First-principles data

Ti substituting for In in InAl3N4 (space group P3m1) (1 in 4) was studied in hybrid DFT (HSE06), where its calculated widest gap near the Fermi level equals 3.006 eV and its calculated gap between filled and empty levels equals 0.000 eV.

Within DFT-PBE, a neutral nitrogen vacancy defect (site 3 of 4) in ordered In0.75Ga0.25N (space group P3m1) (32-site supercell) is found to have a calculated widest gap near the Fermi level of 0.783 eV and a calculated gap between filled and empty levels of 0.000 eV.

A silicon dopant on a nitrogen site in lithium nitride hydride (space group I4_1/a) (1 of 10 replaced) was studied in PBEsol+D3, where its calculated widest gap near the Fermi level equals 0.997 eV and its calculated gap between filled and empty levels equals 0.269 eV.

Within hybrid DFT (HSE06), a calcium dopant on an yttrium site in lanthanum yttrium oxide (space group P3m1) (doped with 25% calcium) is found to have a calculated widest gap near the Fermi level of 5.114 eV, a calculated gap between filled and empty levels of 0.000 eV, a net spin moment of the cell of 0.998 μB and a largest spin moment on one atom of 0.274 μB.

Within DFT-PBEsol, a tin dopant on a gallium site (4-fold site) in monoclinic gallium oxide (doped with 12.5% tin) is found to have a calculated widest gap near the Fermi level of 1.297 eV and a calculated gap between filled and empty levels of 0.000 eV. In the lab, undoped Ga2O3 (β, C2/m) shows a band gap of 4.6 eV.

Within DFT (r2SCAN), a nitrogen dopant on a carbon site in 2H-silicon carbide (doped with 25% nitrogen) is found to have a calculated widest gap near the Fermi level of 2.333 eV and a calculated gap between filled and empty levels of 0.000 eV. As measured, undoped SiC (2H, P63mc) has a band gap of 3.2 eV.

A neutral yttrium antisite on the indium site in YSc2InN4 (space group P2/m) (32-site supercell) was studied in DFT (LDA), where its calculated widest gap near the Fermi level equals 0.518 eV and its calculated gap between filled and empty levels equals 0.518 eV.

A neutral phosphorus antisite on the arsenic site in In3P2As (space group I-4m2) (30-site supercell) was studied in PBE0@PBE, where its calculated widest gap near the Fermi level equals 1.827 eV and its calculated gap between filled and empty levels equals 1.827 eV.